DFT results

Within r2SCAN+U, CsRa2Cr2F11 in I4/mmm is found to have an average spin moment per Cr atom including induced moments of 3 μ_B.

Within DFT-r2SCAN, barium strontium iron oxide (BaSrFe4O8) in Imm2, #44 is found to have an average spin moment per Fe atom including induced moments of 4.58 μ_B.

the Ti-Rh-Au compound Ti2RhAu in P4/mmm, #123 was studied in DFT-r2SCAN, where its average spin moment per Ti atom including induced moments equals 0.74 μ_B.

the Mo-Cr-Co compound MoCrCo2 in Fm-3m, #225 was studied in DFT-r2SCAN, where its average spin moment per Cr atom including induced moments equals 2.96 μ_B and its average spin moment per Co atom including induced moments equals 1.49 μ_B.

Within r2SCAN+U, K2NiZr2F12·6H2O in P21/c is found to have an average spin moment per Ni atom including induced moments of 2 μ_B.

Within r2SCAN+U, Tl2Co(H2P2O7)2·2H2O in P-1, #2 is found to have an average spin moment per Co atom including induced moments of 3 μ_B.

Within r2SCAN+U+rVV10, potassium sodium iron chloride (KNaFe2Cl8) in C2/m, #12 is found to have an average spin moment per Fe atom including induced moments of 5 μ_B.

F5 O2 Ru1 in Immm, #71 was studied in DFT-r2SCAN, where its average spin moment per Ru atom including induced moments equals 1.26 μ_B.

Cl1 F1 Fe1 in P42/mmc, #131 was studied in r2SCAN+U, where its average spin moment per Fe atom including induced moments equals 4 μ_B.

barium manganese titanium oxide (Ba3Mn2TiO9) in P63/mmc, #194 was studied in r2SCAN+U, where its average spin moment per Mn atom including induced moments equals 3 μ_B.

Within DFT-r2SCAN, potassium cobalt oxide (K3CoO2) in Pnma, #62 is found to have an average spin moment per Co atom including induced moments of 2 μ_B.

La2ScVO6 in P21/c was studied in r2SCAN+U, where its average spin moment per V atom including induced moments equals 2 μ_B.

Within DFT-r2SCAN, Co2 Ge2 N1 Sr2 in C2/m, #12 (remark: With all its spins parallel, the crystal lies 11 meV per spin above this order in r2SCAN, which is far less than in the model. So its spins don't follow the model, and none of these values can be relied on) is found to have an average spin moment per Co atom including induced moments of 1.38 μ_B.

Within r2SCAN+rVV10, CsK2PtO2 in Pnnm is found to have an average spin moment per Pt atom including induced moments of 1 μ_B.

Within r2SCAN+U, Sr2Cu(AsO4)2 in C2/m is found to have an average spin moment per Cu atom including induced moments of 1 μ_B.

Within DFT-r2SCAN, copper nickel tantalum oxide (Cu2NiTaO6) in P1, #1 is found to have an average spin moment per Ni atom including induced moments of 1.88 μ_B.

Within DFT-r2SCAN, the Ca-Ni-Ga compound CaNi2Ga2 in I4/mmm, #139 is found to have an average spin moment per Ni atom including induced moments of 0.16 μ_B.

rubidium lead manganese iodide (RbPbMn2I8) in P-3, #147 was studied in DFT-r2SCAN, where its average spin moment per Mn atom including induced moments equals 4.5 μ_B.

F8 H2 K2 V1 in P21/c, #14 was studied in r2SCAN+U, where its average spin moment per V atom including induced moments equals 1 μ_B.

Within r2SCAN+U+rVV10, thallium molybdenum chloride (Tl2MoCl6) in I4/mmm, #139 is found to have an average spin moment per Mo atom including induced moments of 2 μ_B.

Within r2SCAN+U+rVV10, potassium mercury manganese chloride (K2HgMnCl6) in P-1, #2 is found to have an average spin moment per Mn atom including induced moments of 5 μ_B.

Within DFT-r2SCAN, nickel manganese chromium sulfide (NiMn3Cr8S16) in R3m, #160 is found to have an average spin moment per Ni atom including induced moments of 2 μ_B.

Within r2SCAN+U, H3 Ni1 O7 S1 Tb1 in Pnma, #62 is found to have an average spin moment per Ni atom including induced moments of 2 μ_B.

indium titanium iodide (InTiI4) in C2/m, #12 was studied in r2SCAN+U+rVV10, where its average spin moment per Ti atom including induced moments equals 1 μ_B.

magnesium vanadium boride (MgVB4) in P6/mmm, #191 was studied in DFT-r2SCAN (remark: With all its spins parallel, the crystal lies 41 meV per spin above this order in r2SCAN, which is far less than in the model. So its spins don't follow the model, and none of these values can be relied on), where its average spin moment per V atom including induced moments equals 0.93 μ_B.

Within r2SCAN+U, K1 Mo1 O8 P2 in P21/c, #14 is found to have an average spin moment per Mo atom including induced moments of 1 μ_B.

calcium manganese indium oxide (Ca2MnInO5) in P21, #4 was studied in DFT-r2SCAN, where its average spin moment per Mn atom including induced moments equals 3.91 μ_B.

Within DFT-r2SCAN, VNi2Ru in P4/mmm is found to have an average spin moment per V atom including induced moments of 0.70 μ_B.

Within r2SCAN+U, Fe1 O5 Sb1 Sr1 in C2/c, #15 is found to have an average spin moment per Fe atom including induced moments of 5 μ_B.

cesium rubidium osmium oxide (Cs2RbOsO4) in C2, #5 was studied in DFT-r2SCAN, where its average spin moment per Os atom including induced moments equals 1 μ_B.

Within r2SCAN+U, Ge1 In1 O6 W1 in P42nm, #102 is found to have an average spin moment per W atom including induced moments of 1 μ_B.

europium platinum bromide (EuPtBr6) in C2/c, #15 was studied in r2SCAN+U, where its average spin moment per Eu atom including induced moments equals 6.98 μ_B.